We ran GGA-PBEsol on Ta5Si3N [P63/mcm] and found that its formation enthalpy is -0.79 eV per atom.
When Y2RhSi2 [C2/m] is calculated with r²SCAN+rVV10, the site magnetic moment (max.) is 0.17 μB, the saturation magnetisation μ_0M_s is 0.07 T and the absolute value of the spin polarization at EF is 29 %.